We ran revPBE on the (001) surface of fcc Fe [Fm-3m] (14.0 Å film) (remark: not the ground state) and found that its magnetization M is 2.57 μB/atom.
When MgLa₃(111) [No. 221] (11.6-Å-thick slab) is calculated with GGA-PBEsol, the work function φ is 3.20 eV.